Crystal & Case & Functional & Remark & (0/-2) charge transition level above the Ge VBM [eV] \\
\hline
a Ge dangling bond (backed by three Ge) with N in place of the Ge near the interface of GeO2 on Ge(001) & 1.4 Å into the Ge from interface 2 & hybrid DFT (HSE06) & one site in one model; this method missed its lab check & 0.38 \\